Calculations on a Ga atom (neighbours O at 1.84, 1.92, 1.98 and 2.12 Å; nearest metal Zn at 2.67 Å; 1.59 Å from the defect) at an O vacancy (charge +1; the missing O was bonded to 1 Ga and 2 Zn; nearest metals Ga at 1.6 Å, Zn at 1.6 Å, Zn at 2.5 Å, Ga at 3.3 Å and Ga at 3.3 Å) in amorphous Ga-Zn mixed oxide with a molar Ga-to-Zn ratio of 1:1 with r2SCAN (remark: not checked against measurements; a learned potential made the glass; this method's Ga and In couplings were 30 to 70% too small in two measured radicals; the isotropic part lacks core polarization; this form is never the stable one in HSE06) yield an A_iso(⁶⁹Ga) of 1264 MHz, a principal value of A(⁶⁹Ga) with the smallest magnitude of 1217 MHz, a ⁶⁹Ga hyperfine coupling A_yy (intermediate-magnitude principal value) of 1219 MHz and a largest-magnitude principal value of the ⁶⁹Ga hyperfine tensor of 1356 MHz. Calculations on the aqueous-phase scission of the Si–Si bond in SiH3-SiH3 (a molecular model of silicon) by HCl (3 additional explicit water molecules, 1 M preassociated etchant, direct pathway without adduct formation) with DLPNO-CCSD(T)/CBS//B3LYP-D4 plus ωB97M-V/SMD solvation (remark: this method missed its lab check; a structure keeps a stray imaginary mode) yield a relative free energy of the product complex (PC) at 25 °C, with the sum of the isolated reactants set to zero of -42.0 kJ/mol. Calculations on the reaction PH3(g) → PH2* + H* (dissociative adsorption; PH2 goes to the Ge atom and H to the Sn atom) at the two atoms of one dimer (bare Ge and bare Sn) on clean (001) surface of germanium with 2×1 periodicity (2.56 nm² surface cell) with RPBE//r2SCAN+rVV10 (remark: not checked against measurements) yield an adsorption energy before reaction, E(adsorbed) − E(separated) of -0.42 eV and a reaction energy relative to the separated reactants of -0.46 eV. With non-spin-polarized r2SCAN+rVV10//rev-vdW-DF2 in VASP, we obtain for the reaction CH2CHC* → CHCHC* + H* on Al3Ti(110) (remark: the same calculation in rev-vdW-DF2 missed its lab check; these minima needn't be the lowest) a ΔE‡_fwd relative to the local minimum adjoining the TS on the reactant side of 0.896 eV and an activation energy for the back reaction from the local minimum just after the saddle point of 1.138 eV. With PBEsol, we obtain for rutile TiO2 with 2 Ga for Ti and 1 O vacancy in 8 formula units (lowest arrangement found, (101) film clamped to the lattice of SnO2, space group P1, the ideal rutile cell's axes, single domain at 0 K and fixed strain) (remark: the same calculation in r2SCAN+rVV10 missed its lab check; for one orientation of the dopants; the cell is polar, so this may be a frozen ferroelectric's response; undoped rutile TiO2 comes out much too soft) a directionally averaged static relative permittivity ε_r of 59.6, a static out-of-plane permittivity of 54.0, a static dielectric constant ε_0 in the a direction of 57.4, a b-axis static k value of 55.6 and a static k value in the c direction of 66.0. With scalar-relativistic r2SCAN, we obtain for a single gas-phase pair of neutral Ar and Hg atoms (lowest state identified, negative values mean the mercury end is negative) an electric dipole moment μ(r = 1.3 Å) of -3.20 D, an electric dipole moment μ(r = 1.4 Å) of -3.67 D, an electric dipole moment μ(r = 1.5 Å) of -3.94 D, an electric dipole moment μ(r = 1.6 Å) of -4.03 D, an electric dipole moment μ(r = 1.8 Å) of -3.78 D and an electric dipole moment μ(r = 2 Å) of -3.20 D. With r2SCAN-D4//ωB97X-D3(BJ), we obtain for dissociative electron capture by gaseous Ir(CO)(PH3) to form the Ir(PH3)⁻ anion and neutral CO (remark: not checked against measurements; a ground state's spin is unsure) a thermochemical threshold at 0 K of 1.90 eV. Calculations on the MoI* + H* → Mo* + HI* step on the Si-terminated (112) facet of tetragonal MoSi2 with RPBE//rev-vdW-DF2 yield a transition-state energy relative to the separately adsorbed reactants of 2.61 eV. With ωB97M-V//ωB97X-D3(BJ), we obtain for gaseous Nb(O)H2⁺ (triplet, rearranged, cation of: dihydridooxoniobium) (remark: a ground state's spin is unsure) a S–T gap E_singlet − E_triplet (without ZPVE) of 0.05 eV. Calculations on Rh_4 on clean TiN(100) (most stable configuration found, no reaction with the surface) with r2SCAN+rVV10 (remark: this method missed its lab check) yield a cluster binding energy per atom vs. separated adatoms on the surface (positive = bound) of 0.58 eV, a dissociation energy for loss of one atom as an isolated adatom of 0.86 eV, a formation energy per atom relative to the bulk metal of 1.44 eV, a binding energy per atom relative to free atoms (positive = bound) of 4.35 eV and an energy to split into supported clusters of 2 and 2 atoms of 1.00 eV. Calculations on the reaction Ru(tmm)(CO)3 → Ru(tmm)(CO)2* + CO* (Ru(tmm)(CO)3 = tricarbonyl(trimethylenemethane)ruthenium) at a full inhibitor layer of butylamine (bound by BuNH2 → C4H10N* + ½ H2; 2.5 per nm²), less one molecule per cell, on bare Ru(0001) (1.57 nm² cell, gas at 10 Pa) with transition-state theory on rev-vdW-DF2//r2SCAN+rVV10 (remark: not checked against measurements; the product can fall back, so it assumes a further step that takes 1 s; with estimated vibrations) yield a log10 of the site-normalized net reaction rate in s⁻¹ at 150 °C, with competing channels neglected of 2.1, a log10 of the site-normalized net reaction rate in s⁻¹ at 250 °C, with competing channels neglected of 1.7 and a log10 of the site-normalized net reaction rate in s⁻¹ at 350 °C, with competing channels neglected of 1.4. With r2SCAN + transition-state theory, we obtain for an O vacancy in amorphous InGaZnO4 of low density (5.24 g/cm³) (168-atom sample no. 1) (remark: a learned potential made the glass; not checked against measurements; corrected for the glass's own relaxation) an E_a(D) of the defect (q = +2, 100–400 °C) of 1.22 eV and a log10 of the frequency factor D_0 for diffusion in cm²/s, charge +2, 100–400 °C of -2.3. With PBE0-D4//rev-vdW-DF2, we obtain for gaseous AlBr3 in the saturated vapor over solid Al2Br6 (P21/c molecular crystal with 2 formula units in the primitive unit cell) (remark: the same calculation in rev-vdW-DF2 missed its lab check on differences between like compounds; melting and decomposition are ignored; a very soft mode may overstate the entropy and pressure) a mole fraction at T(P_vap = 1 Torr) of 0.0015. With transition-state theory on r2SCAN+rVV10, we obtain for the reaction [C4H10O3P]H* + MoO2Cl2 → [C4H10O3P]MoO2Cl* + HCl at a full inhibitor layer of butylphosphonic acid (bound by BuPO3H2 + OH* → PC4H10O3* + H2O; 4.5 per nm²) on hydroxylated m-ZrO2(-111) with 4.5 bridging OH/nm² (at a gas pressure of 10 Pa, in a 1.33 nm² simulation cell) (remark: not checked against measurements; a chelated product may be lower; an unconfirmed saddle; the reference layer relaxed to a lower form; the separated products may be too high; with estimated vibrations) a log10 of the site-normalized net reaction rate in s⁻¹ at 250 °C, with competing channels neglected of -2.5, a log10 of the site-normalized net reaction rate in s⁻¹ at 400 °C, with competing channels neglected of -2.0 and a log10 of the site-normalized net reaction rate in s⁻¹ at 550 °C, with competing channels neglected of -1.6. With r2SCAN+rVV10//rev-vdW-DF2, we obtain for *CH2CHCH2 + *O → *CH2CHCH + *OH on Rh(111) (remark: the same calculation in rev-vdW-DF2 missed its lab check; the slab's lower magnetic state isn't used) a transition-state energy relative to the separately adsorbed reactants of 1.54 eV. With optB88-vdW//r2SCAN+rVV10, we obtain for the reaction HfCl4 → HfCl3* + Cl* at a full inhibitor layer of (dimethylamino)trimethylsilane (bound by SiMe3(NMe2) → SiC5H14N* + ½ H2; 2.0 per nm²) on clean (110) surface of molybdenum (1.54 nm² supercell) (remark: not checked against measurements; other bonds change too; the inhibitors move aside, over an unknown barrier) an energy of the adsorbed products relative to the separated reactants of -1.53 eV. With ωB97M-V//r2SCAN+rVV10 with a CCSD(T) cluster correction, we obtain for the reaction Cl* + H* → HCl(g) (recombinative desorption; both atoms leave one Si atom) with both atoms from the first of two neighbouring top atoms that aren't dimerised (SiH-Cl and SiH-H) on otherwise H-covered Si(001)-(2×1) with an in-plane strain of −1.5% (2.29 nm² surface cell) (remark: r2SCAN+rVV10 missed its lab check on barriers) a barrier height of 2.93 eV and a backward barrier from the adsorbed products of 0.61 eV. Calculations on Si-N bond scission by aqueous HF in Si(NH2)2F-NHSiH3 (a model cluster for Si3N4) (with 6 extra explicit water molecules and 1 M etchant, via an associative route) with ωB97M-V/C-PCM//B3LYP-D4 (remark: this method missed its lab check) yield a G_rel of the 4th intermediate (adduct, 25 °C, separated reactants as reference) of -70.6 kJ/mol, a Gibbs free energy of TS5 (H transfer) relative to the separated reactants at 25 °C of -35.7 kJ/mol, a free energy of intermediate 5 (adduct) at 25 °C with respect to the separated reactants of -35.7 kJ/mol, a Gibbs energy of the sixth transition state relative to the separated reactants (H transfer, 25 °C) of -25.5 kJ/mol, a relative Gibbs energy of adduct IM6 at 25 °C (separated reactants = 0) of -24.9 kJ/mol and a Gibbs energy of the seventh transition state relative to the separated reactants (Si-N breaks, 25 °C) of -12.7 kJ/mol. With ωB97M-V//ωB97X-D3(BJ), we obtain for gaseous TaCl3(OAc) (name: (acetato)trichlorotantalum) (remark: not checked against measurements) an adiabatic ionization energy of 6.82 eV. Calculations on thin melt-quenched SiC liner on bcc W(100) (layer loading 44 atoms per square nanometre, mean of 2 model structures, 161 Å² cell in plane) with r2SCAN (remark: a learned potential made the layer; the bare face reconstructs in this cell) yield a mean W-C bond length between added atoms and substrate of 2.25 angstrom and a mean W-Si bond length between added atoms and substrate of 2.74 angstrom. Calculations on a solute Mo atom at the coincidence boundary between the (0001) faces of Ru and Ti (interfacial solute density of one atom per 1.01 nm², 16:13 surface cells in coincidence at 13.9°, titanium layer strained by 2.2% and 2.2%) with PBEsol (remark: the same calculation in r2SCAN missed its lab check; an idealized interface, with no sites tried inside the Ti; the conductor would break within itself first) yield a ΔW_sep per solute atom (Rice-Wang), solute on the Ru fracture surface, negative for embrittlement of -0.27 eV. Calculations on F at an interstitial site (F_i) in hexagonal GeO2 with r2SCAN with HSE06 band edges (remark: a lower state may be missing; the host's gap may be too narrow; the carriers probably lie mostly on the host's atoms) yield an ε(+1/0) − E_v of 1.66 eV, an E_c − ε(+1/0) of 3.83 eV, an ε(0/−1) − E_v of 2.25 eV and an E_c − ε(0/−1) of 3.23 eV. With r2SCAN (VASP), we obtain for Cu substituting for Al at the (111) antiphase boundary in cubic ScAl3 in Pm-3m, no. 221 (R = 1/2[1-10]) a copper Bader net charge at the nearest site to the fault plane of -1.0 e, a minimum Cu–Al separation for the site nearest the fault plane of 2.750 angstrom, an off-site shift Δr(Cu) at the site closest to the fault of 0.06 angstrom, a QTAIM charge of Cu at a site remote from the fault of -0.9 e, a minimum Cu–Al distance far from the fault plane of 2.818 angstrom and a distance of the Cu atom from its ideal site in the bulk-like region far from the fault of 0.00 angstrom. With transition-state theory on r2SCAN+rVV10, we obtain for the reaction O-H* + Ru(tmm)(CO)3 → O-Ru(CO)3(tmm·H)* (Ru(tmm)(CO)3 = tricarbonyl(trimethylenemethane)ruthenium) at a full inhibitor layer of acetic acid (bound by AcOH + OH* → C2H3O2* + H2O; 6.7 per nm²), less one molecule per cell, on a-HfO2 (6.7 OH/nm²) (at a gas pressure of 10 Pa, in a 1.19 nm² simulation cell) (remark: not checked against measurements; a surface atom is drawn up, over an unknown barrier; an unconfirmed saddle; one patch of a glass that a learned potential made; with estimated vibrations) a log10 of the frequency factor for reaction of the adsorbed molecule in s⁻¹ at 250 °C of 11.9 and a lg(k/s⁻¹) for the reaction starting from the adsorbed state, 250 °C of -1.8.